We ran r2SCAN+rVV10 on the reaction O-H* + O-AlMeCl* → (O)2AlCl* + CH4 (later ligand exchange; following O-H* + AlMe2Cl → O-AlMeCl* + CH4; the grafted Al is bonded to one O and two OH of the surface) on amorphous Ta2O5 with 4.7 OH per nm² (1.27 nm² cell) (remark: one patch of a glass that a learned potential made) and found that its TS distance between the H and C atoms that become bonded is 1.43 Å, its TS bond length of the O–H bond that is cleaved is 1.24 Å, its TS bond length of the Al–C bond that is cleaved is 2.09 Å and its lower limit of the transition-state imaginary frequency is 1128 cm-1.